Calculated properties

Cl replacing O adjacent to F replacing O (Cl_O–F_O) in baddeleyite (zirconium oxide) (charge -1, spin 1/2, on the O site with 3 Zr at a mean 2.09 Å and the O site with 3 Zr at a mean 2.09 Å, about C1 symmetry, nucleus: Zr with 7 O at 2.06 to 2.26 Å, 3.19 Å from the atom with the most spin) was studied in r2SCAN on HSE06 geometries (remark: not checked against measurements; this charge is never the stable one), where its e²qQ/h (⁹¹Zr) equals -11.5 MHz.